Computed values

When SiC (3C, F-43m) is measured, the formation enthalpy is -64 kJ/mol. According to DFT (r2SCAN), SiC in P-6m2 has a formation energy per atom of 1.1 eV/atom. According to PET-OMat-S (machine-learned potential), NaAlGe in P4/nmm has a formation energy per atom of -0.2 eV/atom. According to SCAN, AgNi2Sn in Fm-3m has a formation energy per atom of 0.0 eV/atom. According to PBEsol+SOC, Nb2MoCN2 in P-6m2 (remark: doubtful: it includes the strain energy of another functional's geometry) has a formation energy per atom of -0.8 eV/atom. According to PET-OMAD-S+D3(BJ) (machine-learned potential), ScAl2N3 in P3m1 has a formation energy per atom of -1.5 eV/atom. As measured, LaMg3 (Fm-3m) has a formation enthalpy of -51.7 kJ/mol, or -0.134 eV/atom (DO3). According to DFT (LDA), LaMg3 in Fm-3m has a formation energy per atom of -0.2 eV/atom. At the r2SCAN+SOC level, WSiC2 in P-4m2 (remark: doubtful: it includes the strain energy of another functional's geometry) shows a formation energy per atom of 0.2 eV/atom. At the SevenNet-0 (machine-learned potential) level, NbZrN2 in P4/nmm shows a formation energy per atom of -1.3 eV/atom. According to DFT (r2SCAN), HfTi2C3 in I4/mmm (remark: doubtful: it includes the strain energy of another functional's geometry) has a formation energy per atom of -1.0 eV/atom. At the DFT (PBE) level, NbCo2Ga in P4/mmm shows a formation energy per atom of -0.2 eV/atom. When TiO2 (I41/amd) is measured, the formation enthalpy is -224.6 kcal/mol, or -3.247 eV/atom (anatase, 298 K). At the WC level, anatase TiO2 in I41/amd shows a formation energy per atom of -3.3 eV/atom. At the DFT (r2SCAN) level, ordered Ga0.5Al0.5Sb in C222 shows a formation energy per atom of 0.1 eV/atom.